With r2SCAN meta-GGA, we obtain for Mg5Ag4Zn2 (space group P-1) a bulk modulus of 67 GPa.

Calculations on Zr2TaIn (space group P4/mmm) with r2SCAN meta-GGA yield a states at the Fermi level per eV per atom of its element (Zr 4d) of 0.75, a states at the Fermi level per eV per atom of its element (Ta 5d) of 1.34, a states at the Fermi level per eV per atom of its element (In 5s) of 0.017 and a states at the Fermi level per eV per atom of its element (In 5p) of 0.47.

With r2SCAN meta-GGA, we obtain for KGaP4O12 (space group C2/m) a hole mass (at 8° from c) of 4.9 m_e, a hole mass (at 8° from the normal to the bc plane) of 18 m_e and a hole mass (along b) of 32 m_e.

Calculations on KHg2 (space group Imma) with r2SCAN meta-GGA yield a reflectance (450 nm) of 34 %, a reflectance (550 nm) of 22 %, a reflectance (633 nm) of 32 % and a reflectance (650 nm) of 36 %.

With HSE06 hybrid DFT, we obtain for Sr3CaCu4O8 (space group Pmmm) a calculated band gap of 2.18 eV.

Calculations on TbPtP (space group P-6m2) with r2SCAN meta-GGA yield a states at the Fermi level per eV per atom of its element (Tb 5d) of 0.57, a states at the Fermi level per eV per atom of its element (Pt 5d) of 0.18 and a states at the Fermi level per eV per atom of its element (P 3p) of 0.19.

Calculations on NbV4Sn (space group F-43m) with r2SCAN meta-GGA yield a bulk modulus of 170 GPa.

With r2SCAN meta-GGA, we obtain for CrN (space group Immm) a mean electron effective mass of 0.22 m_e.

With r²SCAN+U, we obtain for Na3LiNiRuO6 (space group C2) a nearest neighbours (Ru–O) of 1.93 Å, a nearest neighbours (Ni–O) of 1.94 Å, a nearest neighbours (Li–O) of 2.10 Å and a nearest neighbours (Na–O) of 2.27 Å.

With HSE06 hybrid DFT, we obtain for Sn6As2TeS3 (space group C2/m) a calculated band gap of 0.00 eV.

Calculations on Ag2TiF6 (space group P-31m) with HSE06 hybrid DFT yield a calculated band gap of 4.51 eV.

Calculations on C18H16 (space group P2_1/c) with r²SCAN+SOC yield a valence spin splitting of 0.00 meV, a valence spin splitting coefficient α of 0.00 eV Å, a conduction spin splitting of 0.00 meV and a conduction spin splitting coefficient α of 0.00 eV Å.

Calculations on BaCd (space group Pm-3m) with r2SCAN meta-GGA yield a states at the Fermi level per eV per atom of its element (Ba 5d) of 0.89 and a states at the Fermi level per eV per atom of its element (Cd 4d) of 0.006.

With r2SCAN meta-GGA, we obtain for Ti5NbIn2 (space group I4/mmm) a volume of 18.4 Å³/atom.

With r2SCAN meta-GGA, we obtain for La4Ag (space group I4/m) a plasma frequency of 2.96 eV, a rms Fermi velocity of 3.17 ×10⁵ m/s, a resistivity times mean free path of 19.4 ×10⁻¹⁶ Ω m², a lowest plasma frequency of 2.89 eV, a highest plasma frequency of 3.09 eV and a resistivity times mean free path along best axis of 17.2 ×10⁻¹⁶ Ω m².

Calculations on Pt8Ga2As (space group P4/mmm) with r2SCAN meta-GGA yield a reflectance (450 nm) of 65 %, a reflectance (550 nm) of 66 %, a reflectance (633 nm) of 67 % and a reflectance (650 nm) of 67 %.

With r2SCAN meta-GGA, we obtain for Cu2AuSi (space group Pmm2) a states at the Fermi level per eV per atom of its element (Cu 3d) of 0.10, a states at the Fermi level per eV per atom of its element (Au 5d) of 0.091 and a states at the Fermi level per eV per atom of its element (Si 3p) of 0.38.

Calculations on Cs4K2BiAs (space group P-6m2) with r²SCAN+rVV10 yield a quadrupole coupling size (As) of 12.1 MHz and a highest NQR line (As) of 6.07 MHz.

Calculations on Cu2Ag3Zn4 (space group C2/m) with r2SCAN meta-GGA yield an elastic constant (C46) of -2.3 GPa.

With r2SCAN meta-GGA, we obtain for CaSe2O6 (space group P2_1/c) an energy above hull of 51 meV/atom, a cohesive energy of 4.08 eV/atom and a density of 3.24 g/cm³.

With r²SCAN+rVV10, we obtain for FrCuSb2S4 (space group C2/c) an electrons per atom (filled shells, Cu 3d) of 9.7, a band centre from the valence band top (filled shells, Cu 3d) of -1.61 eV, an electrons per atom (filled shells, Sb 5s) of 1.8, a band centre from the valence band top (filled shells, Sb 5s) of -8.75 eV, an electrons per atom (filled shells, Sb 5p) of 2.5 and an electrons per atom (filled shells, S 3p) of 4.7.

With r2SCAN meta-GGA, we obtain for Sr3Zn4Sn4 (space group Immm) a resistivity times mean free path along worst axis of 235 ×10⁻¹⁶ Ω m².

Calculations on YNi2RhGa4 (space group R-3m) with r2SCAN meta-GGA yield a states at the Fermi level of 0.41 per eV per atom.

Calculations on SrMgPt2Ga2 (space group P-3m1) with r2SCAN meta-GGA yield a resistivity times mean free path along worst axis of 41.8 ×10⁻¹⁶ Ω m².

Calculations on Ra2ScO3F (space group I4mm) with r²SCAN+SOC yield a valence spin splitting of 8 meV and a conduction spin splitting of 0.00 meV.

With r2SCAN meta-GGA, we obtain for Fe5Co4 (space group I4/mmm) a width of hyperbolic range of 0.00 eV and a mean interband ε2 from 800 to 2500 nm of 20.

With r2SCAN meta-GGA, we obtain for ErFe5P3 (space group Pnma) a volume of 13.1 Å³/atom.

Calculations on Zn2TiO4 (space group Imma) with r2SCAN meta-GGA yield a mean electron effective mass of 1.10 m_e.

With r²SCAN+rVV10, we obtain for TiTeSe (space group P2/m) a states at the Fermi level of 0.30 per eV per atom.

With r2SCAN meta-GGA, we obtain for Y4Mo2Si3C3 (space group C2/c) a field gradient Vzz (Mo) of 3.65 ×10²¹ V/m², a field gradient's asymmetry (Mo) of 0.88, a quadrupole coupling size (Mo) of 1.94 MHz and a highest NQR line (Mo) of 0.523 MHz.

With r²SCAN+rVV10, we obtain for Sn6P2Se3S (space group C2/m) a colour CIELAB (L*) of 85, a colour CIELAB (a*) of -4, a colour CIELAB (b*) of -1 and a colour CIELAB (C*) of 4.

With r2SCAN meta-GGA, we obtain for SrAg2ZnIn (space group Imm2) a formation energy of -0.27 eV/atom.